DFT results

Cu2Sb-type MnAlGe (space group P4/nmm), +2% biaxial strain in the (110) plane, other dimensions held; PBEsol; net magnetization: 0.63 Bohr magnetons per atom [lab value: unstrained MnAlGe (Cu2Sb type, P4/nmm): saturation moment per atom = 0.567 μB (spontaneous moment)]
cubic SbRh$_{3}$ (space group #221), -2.4% biaxial strain parallel to (001); OFR2; atomic volume: 14.6 Å³ per atom
tetragonal AuHg$_{2}$GaS$_{4}$ (space group #121); LDA; atomic volume: 22.6 Å³ per atom
Cu3Au-type PtCu$_{3}$; LDA; atomic volume: 12.0 Å³ per atom
rhombohedral CuAlTe$_{2}$ (space group #160), +4.5% uniaxial strain parallel to [1$\bar{1}$00]; r2SCAN; density of states within about 0.2 eV of the Fermi energy: 0.081 states/eV per atom; strain energy: 11.13 meV atom⁻¹; longitudinal stress in uniaxial tension (+) or compression (−): 2.908 GPa
rhombohedral TeS$_{2}$ (space group #166), +3.6% uniaxial strain parallel to [11$\bar{2}$0]; r2SCAN+D3(BJ) (remark: doubtful: the gap is so narrow that the bands may be crossed or inverted); calculated minimum direct band gap: 0.470 eV
trigonal LiIrTe$_{2}$ (space group #164); r2SCAN+D3(BJ)-ATM; ΔH$_{f}$: -0.61 eV/atom
hexagonal KLuO$_{2}$ (space group #194); PBEsol0; calculated minimum direct band gap: 6.010 eV
L10 NiPd; HSE06; lowest optical phonon frequency at Γ (imaginary shown as negative): 170.9 cm⁻¹
rhombohedral TlPF$_{6}$ (space group #166); HSE06 (remark: without LO-TO splitting); top zone-centre optical mode: 823 cm⁻¹
tetragonal SrLa$_{2}$AlN (space group #123); OFR2; atomic volume: 26.5 Å³ per atom
hexagonal CaCdOSe (space group #186); r2SCAN; ΔH$_{f}$: -1.84 eV/atom